LaCo$_{4}$B$_{4}$ [P4$_{2}$/n] | PBEsol | V/N: 10 A^3/atom
tantalum diboride [I4$_{1}$/amd] | N12 | DOS near E$_{F}$ (about ±0.2 eV): 0.309 states/eV per atom
Sc$_{6}$IrSb$_{2}$ [P31m], $\mathrm{Sb_{Sc}}^{×}$ (11-fold site), 27-atom cell, μ$_{i}$ = μ$_{i}$(pure element) | PBEsol | ΔE$_{f}$: 0.7 eV
CaCuBN [P4/nmm], $\mathrm{Na_{Ca}}$, on 1 of 8 sublattice sites | PBEsol | DOS near E$_{F}$ (about ±0.4 eV): 0.279 states/eV per atom
Pt$_{2}$Au$_{2}$Mg$_{3}$Ag [R-3m] | MACE-MPA-0 (machine-learned potential) | Debye temperature from elastic constants: 190.6 K
Mn2Fe3Pd [C2/m] | r²SCAN | theoretical energy band gap: 0.0 eV
ferroelectric lithium niobate [R3c], $\mathrm{Fe_{Li}}$, on 1 of 8 sublattice sites | r2SCAN+rVV10 | net spin magnetic moment per cell: 3 μ_B | largest local magnetic moment (spin contribution): 3.523 μ_B
Ni2AuIn [P6mm] | PBEsol | elastic stiffness constant C$_{33}$: 244.1 GPa | elastic stiffness constant C$_{44}$: 39.98 GPa | Poisson's ratio (Voigt–Reuss–Hill average): 0.358 | longitudinal acoustic velocity (polycrystalline average): 4.029 km/s | transverse sound velocity v$_{t}$ of the polycrystalline aggregate: 1.895 km/s | Debye temperature from elastic constants: 252.8 K
Zn$_{3}$Ta$_{2}$O$_{8}$ [C2/c], $\mathrm{Ga_{Zn}}$ (site 2 of 2), on 1 of 6 sublattice sites | r²SCAN | substitution energy: 1.4 eV
V$_{7}$Co$_{6}$ [R-3m] | PBEsol | bulk modulus K: 247 GPa
U$_{2}$Pt$_{2}$In (1 0 0) [P4/mbm], 3.8 Å slab | HSE06 (remark: not the ground state; doubtful) | work function φ: 3.5 eV
ordered ZnS$_{0.4}$Te$_{0.6}$ (1 0 0) [I-4m2], 4.1 Å slab | HSE06 | conduction band minimum below the vacuum level: 3.1 eV
RbFeS$_{2}$O$_{8}$ [P-3], $\mathrm{Fe_{S}}^{×}$, 36 atoms/cell | EV93 (remark: not the ground state; doubtful: the moment doesn't fit the electron count, so bands are partly filled on this k-mesh) | net spin magnetic moment per cell: 15.12 μ_B | largest local magnetic moment (spin contribution): 3.981 μ_B
half-Heusler TiIrAs [F-43m], $\mathrm{Sb_{As}}$, on 1 of 16 sublattice sites | r²SCAN | cell length a: 5.917 Å | ⟨d⟩ from the doped site to its 4 NNs: 2.626 Å | volume change per atom: 0.803 %
Ag$_{8}$In$_{3}$ (1 1 0) [C2/m], 11.2 Å slab | BEEF-vdW | DOS near E$_{F}$ (about ±0.2 eV): 0.313 states/eV per atom
RbKAuP [Ama2], $\mathrm{Si_{P}}$, on 1 of 8 sublattice sites | LDA | net spin magnetic moment per cell: 0.997 μ_B | largest local magnetic moment (spin contribution): 0.403 μ_B
BaAg$_{2}$SnSeS$_{2}$Te [P1] | SevenNet-l3i5+D3(BJ) (machine-learned potential) | enthalpy of mixing ΔH$_{mix}$ from the P1 end members BaAg$_{2}$SnSe$_{3}$Te and BaAg$_{2}$SnS$_{3}$Te: 3.176 meV per atom
Mg$_{2}$PdAu$_{6}$ [C2/m], $\mathrm{Pb_{Mg}}$, on 1 of 8 sublattice sites | PBEsol | DOS near E$_{F}$ (about ±0.4 eV): 0.291 states/eV per atom
Hf$_{2}$Zr$_{2}$TaSe$_{10}$ [P-3m1], $\mathrm{Ta_{Zr}}^{×}$, 45 atoms/cell | rVV10 | DOS near E$_{F}$ (about ±0.4 eV): 0.310 states/eV per atom
double perovskite MgLa$_{2}$PtO$_{6}$, $\mathrm{Cu_{Mg}}$, on 1 of 4 sublattice sites | r2SCAN+D3(BJ) | substitution energy: 5.2 eV
thoreaulite (Ta$_{2}$SnO$_{6}$), $\mathrm{Fe_{Ta}}$, on 1 of 8 sublattice sites | r²SCAN (remark: doubtful: differences from other cells or methods may come from unequal k-meshes, smearings or other settings) | largest local magnetic moment (spin contribution): 1.888 μ_B
TaVCuPtPd$_{12}$ [Immm] | r²SCAN | mean bond length at the Ta site for 12-fold coordination: 2.740 Å
Ti3Fe8Al [P3m1], Mg substituting for Ti (next to 1 Al, 12 Fe and 3 Ti), 1 in 9 | PBEsol | substitution energy: 1.5 eV
Sc$_{2}$ZrAl$_{6}$ (10-10) [P6/mmm], 6.6 Å slab | r2SCAN+rVV10 | work function φ: 4.3 eV
HfTa5C6 [P-3m1] | r²SCAN | DOS near E$_{F}$ (about ±0.4 eV): 0.286 states/eV per atom
SrYCuSeTe$_{2}$ [Cmcm] | B3LYP | optical transition energy (median): 5.688 eV
BiInF$_{6}$ [R-3], $\mathrm{Vac_{Bi}}^{×}$, 32 atoms/cell | r²SCAN | mean outward displacement of first-shell atoms from the defect site: 0.446 Å | displacement d$_{max}$ of the most displaced host atom: 0.547 Å
Ti$_{2}$CoAl [Cm], $\mathrm{Ta_{Ti}}$ (3-fold site), on 1 of 18 sublattice sites | SevenNet-0 (machine-learned potential) | substitution energy: 0.4 eV
BaSrCa$_{2}$Cu [P2/m], $\mathrm{K_{Ba}}$, on 1 of 6 sublattice sites | PBEsol | substitution energy: 0.3 eV
Co$_{2}$AuSn$_{4}$ [R-3m], $\mathrm{Cu_{Co}}$, on 1 of 8 sublattice sites | r²SCAN | DOS near E$_{F}$ (about ±0.4 eV): 0.488 states/eV per atom
Cr$_{3}$Ge [Pm-3n], $\mathrm{Zn_{Cr}}$, on 1 of 24 sublattice sites | LDA | DOS near E$_{F}$ (about ±0.4 eV): 0.805 states/eV per atom
PtNi$_{2}$Cu$_{3}$ [Cm], $\mathrm{Ni_{Pt}}^{×}$, 36 atoms/cell | r²SCAN (remark: doubtful) | spin polarization around the Fermi energy: -49.00 % | largest local magnetic moment (spin contribution): 0.648 μ_B